4H-silicon carbide, F-C pair (F_{C}–C_{Si}), hk pair with h on the Si sublattice and k on the C sublattice, net magnetic moment 1 μB when the charge is +2 and 0 μB when it is +1; HISS (remark: may be a broken-symmetry spin state; such values missed their lab check); reorganisation energy λ for q = +2, starting at the q = +1 equilibrium geometry 0.75 eV; reorganisation energy λ for q = +1, starting at the q = +2 equilibrium geometry 0.54 eV